triclinic La6Nb5O24Si (P-1) / DFT-r2SCAN (remark: the magnetic order is undecided) / magnetization M: 0.03 μ_B/atom
PbLu15W7TcO48 (P1) / r2SCANh / ρ_calc: 9.56 g/cm³